[r²SCAN] Ti2Ta2O9(111) [C2/c]: surface energy per unit area = 1.04 J/m²
[r2SCAN+rVV10] α-NaFeO2-type SrHfN2: atomic volume = 14.2 Å3/atom